| compound | case | theory | remark | quadrupole coupling constant eQV_zz/h for titanium-47 [MHz] | asymmetry parameter of the electric-field-gradient (EFG) tensor |
|---|---|---|---|---|---|
| rutile TiO2 | Tc substituting for Ti (TcTi), charge +2, spin 1/2, about C2 symmetry, nucleus: Ti with 6 O at 1.87 to 2.04 Å, 3.04 Å from the atom with the most spin, mean of 2 alike | HSE06 hybrid DFT | not checked against measurements | -16.8 | 0.31 |